| compound | case | method | remark | result |
|---|---|---|---|---|
| freestanding (111)-oriented monoclinic Hf₀.₅Zr₀.₅O₂ (P21/c) thin film with a thickness of 5 cation layers | Hf and Zr in alternate planes, with 1 H2O taken up on each face per 49 Å² cell | r2SCAN+rVV10 | not checked against measurements; sensitive to the arrangement of H | mean nearest-neighbor cation–anion distance in cation layer 1 from the face with higher E_vac 2.120 angstrom; mean nearest-neighbor cation–anion distance in cation layer 2 from the face with higher E_vac 2.128 angstrom; mean nearest-neighbor cation–anion distance in cation layer 3 from the face with higher E_vac 2.132 angstrom; mean nearest-neighbor cation–anion distance in cation layer 4 from the face with higher E_vac 2.129 angstrom; mean nearest-neighbor cation–anion distance in cation layer 5 from the face with higher E_vac 2.118 angstrom |
| freestanding (110)-oriented monoclinic HfO₂ (P21/c) thin film with a thickness of 8 cation layers | with 2 H2O taken up on each face per 38 Å² cell | r2SCAN+rVV10 | not checked against measurements | mean nearest-neighbor cation–anion distance in cation layer 1 from the surface (two-face average) 2.106 angstrom; mean nearest-neighbor cation–anion distance in cation layer 2 from the surface (two-face average) 2.131 angstrom; mean nearest-neighbor cation–anion distance in cation layer 3 from the surface (two-face average) 2.122 angstrom; mean nearest-neighbor cation–anion distance in cation layer 4 from the surface (two-face average) 2.126 angstrom |
| Pbcn ZrO₂ (100) slab in vacuum (6 cation layers) | indexed on a 5.0 × 5.6 × 5.2 Å cell, with 2 H2O taken up on each face per 29 Å² cell | r2SCAN+rVV10 | not checked against measurements; the Pbcn crystal isn't quite a minimum | mean nearest-neighbor cation–anion distance in cation layer 1 from the surface (two-face average) 2.154 angstrom; mean nearest-neighbor cation–anion distance in cation layer 2 from the surface (two-face average) 2.105 angstrom; mean nearest-neighbor cation–anion distance in cation layer 3 from the surface (two-face average) 2.102 angstrom |